First-principles data

Within r²SCAN+rVV10 with HSE06 band edges, a film of CuCl(110) (F-43m) on LaAlO3(110) (Pm-3m) is found to have a valence offset (film less substrate) of 2.73 eV and a conduction offset (film less substrate) of 0.222 eV.

Within r²SCAN+rVV10, the 1L MoTe2/Tl(10-10) interface is found to have a unrelaxed work of separation of 0.414 J/m², a spacing of 3.17 Å, a work function of the contact of 3.67 eV and a change of vacuum level on adding the sheet of 0.383 eV.

Within r²SCAN+rVV10 with HSE06 band edges, the MgCO3(10−14)–Re(0001) interface is found to have an electron barrier of 2.55 eV.

Within r²SCAN+rVV10 with HSE06 band edges, P63mc CdSe(11-20) on P43212 ZnP2(001) is found to have a valence offset (film less substrate) of -0.322 eV and a conduction offset (film less substrate) of -0.990 eV.

the amorphous SixGe1−xO2 (x = 0.8)/GaN insulator-semiconductor interface was studied in r²SCAN with hybrid band edges (remark: a learned potential made the glass), where its hole barrier equals 2.63 eV.

Within r²SCAN+rVV10 with HSE06 band edges, a film of La2O3(0001) (P-3m1) on Ge(111) (Fd-3m) is found to have a valence offset (film less substrate) of -4.03 eV and a conduction offset (film less substrate) of 0.573 eV.

hexagonal HfRe3CoIr3(11-20) surface (P-6m2) was studied in DFT (r2SCAN), where its work function equals 4.35 eV.

Within DFT (r2SCAN), orthorhombic Zr2W3Al (Amm2) is found to have a calculated band gap of 0.00 eV.

a PtO2/HfNBr heterobilayer was studied in r²SCAN+rVV10 with HSE06 band edges (remark: this method failed a lab check: barrier for holes), where its hole barrier from the lower sheet into the upper equals 1.26 eV.

Within DFT (r2SCAN), hexagonal YMgIr (P-62m) is found to have an energy given off on taking up solid Mg of 0.01 eV per Mg atom and a mass that the first step takes up as Mg of 70.6 %.

a CaSi contact to Cd2SeTe(001) was studied in r²SCAN with HSE06 band edges (remark: this method failed a lab check: a barrier's change between two contacts on one III–V crystal; this method failed a lab check: a barrier's change between two nitrides or other such compounds on Si or Ge), where its electron barrier equals -0.407 eV and its hole barrier equals 1.50 eV.

Within DFT (r2SCAN), tetragonal CsBaZn[B(OH)4]F4(100) surface (I-4) is found to have a surface energy of 0.23 J/m2.